Computed values

[OFR2] Pd4Au7(100) surface (P-1, #2), 9.6 Å thick layer (remark: doubtful: it includes the strain energy of another functional's geometry): surface energy σ = 1.5 J/m2
[PBEsol] Zr2NiCu(010) surface (P2_1/m, #11), 8.3 Å thick layer: surface energy σ = 2.0 J/m2
[PBEsol] Cu2SnS2Se(110) surface (Cmc2_1, #36), 5.8 Å thick layer: surface energy σ = 0.4 J/m2
[r2SCAN+D3(BJ)-ATM] V7Mo2 (C2/m), (100) surface, 4.5 Å film (remark: doubtful: it includes the strain energy of another functional's geometry): surface energy σ = 3.3 J/m2
[PBEsol] plutonium oxyfluoride(100) surface (P4/nmm, #129), 9.8 Å thick layer: surface energy σ = 0.9 J/m2
[PBEsol] Ba3Ag4Sn2 (C2/m), (010) surface, 4.8 Å film: surface energy σ = 0.6 J/m2
[HSE06] Cu6Zn(10-11) surface (R-3, #148), 12.7 Å thick layer (remark: doubtful: it includes the strain energy of another functional's geometry): surface energy σ = 1.6 J/m2
[PET-MAD-S 1.6 (machine-learned potential)] Sr4PbS5(100) surface (I4/mmm, #139), 6.3 Å thick layer: surface energy σ = 0.9 J/m2
[PBEsol] Rh2Pd(0001) surface (P-3m1, #164), 19.8 Å thick layer: surface energy σ = 2.6 J/m2
[MACE-MPA-0 (machine-learned potential)] Y3PtIn3Sn2(10-10) surface (P-62m, #189), 6.5 Å thick layer: surface energy σ = 0.8 J/m2
[r2SCAN+SOC] Ag2BiSbSe4(110) surface (Imma, #74), 14.3 Å thick layer (remark: doubtful: it includes the strain energy of another functional's geometry): surface energy σ = 0.3 J/m2
[PBEsol] Pd3NiCu2(110) surface (P4/mmm, #123), 8.3 Å thick layer: surface energy σ = 1.8 J/m2